MACE-MPA-0 (machine-learned potential) gives tetragonal Nb2Hf2GeSi (P4mm) (on the lattice of Nb2Ti2GeSi) (remark: without LO-TO splitting) a highest phonon wavenumber at q = 0 (without LO–TO splitting) of 432 1/cm.
DFT (PBEsol) predicts that ScSb2 (I4/mcm) (remark: without LO-TO splitting) has a highest phonon wavenumber at q = 0 (without LO–TO splitting) of 267 1/cm.
HSE06 hybrid DFT predicts that rhombohedral BaSrBiAsO6 (R3) (remark: without LO-TO splitting) has a highest phonon wavenumber at q = 0 (without LO–TO splitting) of 713 1/cm.
PET-MAD-S 1.6 (machine-learned potential) gives tetragonal Mo2Ga (I4/mmm) (remark: without LO-TO splitting) a highest phonon wavenumber at q = 0 (without LO–TO splitting) of 232 1/cm.
DFT (PBEsol) predicts that SnSi3Ge6 (Cm) (remark: without LO-TO splitting) has a highest phonon wavenumber at q = 0 (without LO–TO splitting) of 392 1/cm.
r2SCAN meta-GGA predicts that wurtz-kesterite Ag2ZnSiS4 (remark: without LO-TO splitting) has a highest phonon wavenumber at q = 0 (without LO–TO splitting) of 516 1/cm.
r2SCAN meta-GGA predicts that rhombohedral Zr2VIn3 (R-3m) (on the lattice of Zr2VAl3) (remark: without LO-TO splitting) has a highest phonon wavenumber at q = 0 (without LO–TO splitting) of 420 1/cm.
DFT-LDA gives trigonal Zr2C (P-3m1) (on the lattice of Nb2C) (remark: without LO-TO splitting) a highest phonon wavenumber at q = 0 (without LO–TO splitting) of 644 1/cm.